Within DFT (PBEsol), the (11-26)[1-100] symmetric tilt grain boundary in hcp Re (remark: the same calculation in r2SCAN missed its lab check) is found to have a σ_GB (grain boundary energy) of 1.718 J/m^2. Within RPBE, the 34.3° [110] (6̄ 6 5)/(1 1̄ 3̄) ATGB in NiAl (CsCl structure) (remark: not checked against measurements; a lower structure may exist) is found to have a grain boundary formation energy of 0.97 J/m^2.